LuGa3 (Pm-3m) / r2SCAN / median phonon energy weighted by contribution to the resistivity at 77 K 12 meV
RuAsP (Pmn2_1), positive charge carriers (holes) / HSE06+SOC / thermoelectric power at 900 K and a carrier density of 1e+18 cm⁻³ 548 μV/K / thermoelectric power at 900 K and a carrier density of 1e+19 cm⁻³ 545 μV/K / thermoelectric power at 900 K and a carrier density of 1e+20 cm⁻³ 353 μV/K / thermoelectric power at 900 K and a carrier density of 1e+21 cm⁻³ 172 μV/K
ZnIn2SnSb4 (I-42m), positive charge carriers (holes) / r2SCAN+SOC (remark: The undoped crystal's own electrons and holes change the coefficient by 10 μV/K or more up to 10¹⁹ per cm³ at 300 K, up to 10¹⁹ at 600 K and up to 10²⁰ at 900 K, and the second set's often at heavier doping and lower temperature too. Those values, of which some even have their sign reversed, hang on the gap, and on giving electrons and holes the same relaxation time. r2SCAN usually makes a gap too narrow. HSE06 gives these bands a gap of 0.22 eV) / thermoelectric power at 600 K and a carrier density of 1e+18 cm⁻³ -75 μV/K / thermoelectric power at 600 K and a carrier density of 1e+19 cm⁻³ 121 μV/K / thermoelectric power at 600 K and a carrier density of 1e+20 cm⁻³ 128 μV/K
AuGeSiP3 (Cm), T = 300 K / r2SCAN (remark: metallic, and in good metals electrons carry most of the heat; the lattice part leaves out scattering by electrons, so may be too high) / lattice thermal conductivity κL in the a direction 6.0 W/m-K / lattice thermal conductivity κl in the b direction 10 W/m-K / LTC along the c-axis 5.8 W/m-K
monoclinic GaAlO3 (C2/m) / r2SCAN / thermal-expansion term (dE_g/dT)_TE at 300 K -0.12 meV/K / ΔEg from zero-point lattice expansion -69 meV / thermal expansion contribution to the band gap renormalization at 300 K (including zero-point expansion) -85 meV
KLaFe(CN)6 (potassium lanthanum hexacyanoferrate(II)) (P-31c) / r2SCAN / square root of the per-axis mean-square displacement (MSD) of K at 298 K 0.179 Å / square root of the per-axis mean-square displacement (MSD) of La at 298 K 0.135 Å / square root of the per-axis mean-square displacement (MSD) of Fe at 298 K 0.114 Å / square root of the per-axis mean-square displacement (MSD) of C at 298 K 0.136 Å / square root of the per-axis mean-square displacement (MSD) of N at 298 K 0.174 Å
Ti3SiO (Cmcm) / r2SCAN / temperature coefficient of resistivity at 300 K 0.43 % per K / electrical resistivity at 77 K 2.3 μΩ cm / 300 K resistivity of a 8 nm line along the most conductive of the three axes 36 μΩ cm / current-weighted carrier mean free path ℓ (300 K) 7.1 nm / Drude scattering time τ at 300 K 17 fs / electronic contribution to the thermal conductivity at 300 K (Wiedemann–Franz law) 24 W/m-K
MgCr2Te4 (Fd-3m) / r2SCAN+rVV10 and HSE06 / high-frequency dielectric constant ε∞ 10.2 / ionic part of the relative permittivity 1.60 / refractive index 3.19 / optical birefringence 0.000 / optical reflectivity at photon energies below Eg 0.273 / αel 34.8 Å³ per formula unit